[PBE] TaNb3 (Fm-3m), neutral H interstitial, 32-atom cell, Ta-rich: formation energy = -0.40 eV
[r2SCAN] GeSi2 (P3m1), neutral missing Ge atom (site 2 of 2), 24-atom host supercell, Ge-rich regime (remark: doubtful: it includes the strain energy of another functional's geometry): formation energy = 2.85 eV
[MACE-MPA-0 (machine-learned potential)] ordered Ga0.5Al0.5P (P3m1), neutral P-on-Al antisite defect, 36-atom cell, μi = μi(pure element): formation energy = 2.54 eV
[MACE-MPA-0+D3(BJ) (machine-learned potential)] ordered Hf0.5Zr0.5O2 (P-4m2), neutral missing O atom (next to 2 Zr), 24-atom cell, μi = μi(pure element): formation energy = 5.84 eV
[PBEsol] Zr5HfN6 (P2/m), neutral O in an interstitial position, 24-atom cell, μi = μi(pure element): formation energy = -0.15 eV
[PBEsol] Cu7AgO4 (P2/m), neutral native Cu interstitial, 24-atom cell, μi = μi(pure element): formation energy = 1.60 eV
[PBEsol] tungsten digermanide (I4/mmm), neutral missing Ge atom, 27-atom host supercell, Ge-rich regime: formation energy = 1.59 eV
[PBEsol] HfZr3CN3 (Pmmm), neutral Hf-on-Zr antisite (site 1 of 2), 32-atom cell, from the pure elements: formation energy = -0.02 eV
[optB86b-vdW] ordered TiS1.5Se0.5 (P3m1), neutral missing Ti atom (next to 6 S), 24-atom cell, μi = μi(pure element) (remark: doubtful: it includes the strain energy of another functional's geometry): formation energy = 5.59 eV
[PET-MAD-S 1.6 (machine-learned potential)] half-Heusler MgAuSn (F-43m), neutral Sn vacancy, 24-atom cell, from the pure elements: formation energy = 1.87 eV
[BLYP] ordered Sn0.125Ge0.75Si0.125 (P3m1), neutral native Ge interstitial, 32-atom cell, μi = μi(pure element) (remark: doubtful: it includes the strain energy of another functional's geometry): formation energy = 3.37 eV
[PET-OMat-S (machine-learned potential)] WGeSi (I4mm), neutral missing Si atom, 27-atom cell, μi = μi(pure element): formation energy = 1.55 eV